{"formula": "hydroxylated monoclinic HfO2(001), with 7.6 bridging OH per nm²", "case": "surface O atom (bonded to 2 Hf, and to Al of the adsorbate; 0.2 Å below the adsorbate-free surface's top heavy atom) beside the adsorbed product of the step O-H* + AlCl3 → O-AlCl2* + HCl, coverage 0.95 per nm²", "xc": "r2SCAN on r2SCAN+rVV10 geometries", "remark": "the product may have lower forms", "ground-state Bader charge of O [e]": -1.42, "Bader charge of O with the core hole (hole charge included) [e]": -0.84}